- Zn3S2Se (space group I-4m2, No. 119): DFT (LDA) hole mass (harmonic mean over directions) 0.306 m_e
- SiSSe (space group P3m1, No. 156), in the GeSSe lattice: PBE+D3(BJ) hole mass (harmonic mean over directions) 0.498 m_e, shear modulus (Hill average) 25.51 GPa, Young's modulus (Hill average) 59.60 GPa, elastic constant C11 126.2 GPa, elastic constant C12 26.87 GPa
- Sc2GaAlO6 (space group P-6m2): DFT (r2SCAN) hole mass (harmonic mean over directions) 1.193 m_e
- zabuyelite (dilithium carbonate), -1.5% isotropic strain within the (100) plane: DFT-PBE (remark: doubtful) hole mass (harmonic mean over directions) 5.358 m_e